DFT results

According to HSE06, ordered Hf$_{0.5}$Zr$_{0.5}$Pt$_{6}$In (I4/mmm, tetragonal) (+3% biaxial strain in the (110) plane) has a DOS within ~0.4 eV of E$_{F}$ of 0.372 states/eV per atom, an E$_{strain}$ of 18.99 meV/atom and an avg. in-plane stress (+ = tension) of 6.030 GPa. At the LDA level, PdPt$_{3}$Te$_{8}$ (R$\bar{3}$m, rhombohedral) (on the lattice of Pt3PdSe8) shows a DOS within ~0.4 eV of E$_{F}$ of 0.447 states/eV per atom. At the r2SCAN level, Co$_{2}$Ru$_{2}$MoNb (Cm, monoclinic) (-1.5% biaxial strain in the (001) plane) shows a DOS within ~0.4 eV of E$_{F}$ of 0.993 states/eV per atom. According to v2-sregTM, Pd8Cu3 (C2/m) has a DOS within ~0.4 eV of E$_{F}$ of 1.234 states/eV per atom. According to OFR2, PuAl (P4/mmm) has a DOS within ~0.4 eV of E$_{F}$ of 1.857 states/eV per atom, a spin polarization around the Fermi energy of 62.06 % and a maximum atom-resolved spin moment of 5.229 μ_B. At the PBEsol level, Cu$_{2}$CdCo$_{6}$Si$_{3}$ (Cmmm, orthorhombic) shows a DOS within ~0.4 eV of E$_{F}$ of 0.800 states/eV per atom. At the r2SCAN+rVV10 level, InC$_{4}$Se$_{2}$F$_{2}$ (P$\bar{1}$, triclinic) shows a DOS within ~0.4 eV of E$_{F}$ of 0.084 states/eV per atom. According to PBEsol, U$_{4}$Te$_{3}$O$_{4}$ (I4/mmm, tetragonal) (+4.5% uniaxial strain along [001]) (remark: doubtful) has a DOS within ~0.4 eV of E$_{F}$ of 1.770 states/eV per atom and a spin polarization around the Fermi energy of 93.44 %. According to optPBE-vdW, Au2In (Pnma) has a DOS within ~0.4 eV of E$_{F}$ of 0.288 states/eV per atom. At the r2SCAN level, Ni6CuAgGa4 (I4/mmm) (+3% biaxial strain in the (100) plane, other dimensions held) shows a DOS within ~0.4 eV of E$_{F}$ of 0.509 states/eV per atom, an E$_{strain}$ of 23.68 meV/atom and an avg. in-plane stress (+ = tension) of 9.597 GPa. According to MS1, Co$_{3}$Si (Pm$\bar{3}$m, cubic) (no spin) has a DOS within ~0.4 eV of E$_{F}$ of 1.206 states/eV per atom and a total energy with respect to the ferromagnetically initialised solution of 66.22 meV per Co atom. According to rSCAN, ordered MoAs$_{0.5}$P$_{0.5}$ (Pmm2, orthorhombic) has a DOS within ~0.4 eV of E$_{F}$ of 0.426 states/eV per atom. According to PBEsol, WSi$_{2}$C$_{3}$ (Cmc2$_{1}$, orthorhombic) has a DOS within ~0.4 eV of E$_{F}$ of 0.234 states/eV per atom. At the HSE06 level, CoFeBaP$_{2}$ (C2, monoclinic) shows a DOS within ~0.4 eV of E$_{F}$ of 0.286 states/eV per atom. At the WC level, TaMo$_{2}$WO$_{8}$ (P2/m, monoclinic) (+1.12% shear strain between [100] and [001]) shows a DOS within ~0.4 eV of E$_{F}$ of 0.430 states/eV per atom. According to PBEsol, Ir$_{2}$FeIn (Fm$\bar{3}$m, cubic) has a DOS within ~0.4 eV of E$_{F}$ of 0.992 states/eV per atom, a spin polarization around the Fermi energy of -69.25 % and a maximum atom-resolved spin moment of 3.151 μ_B.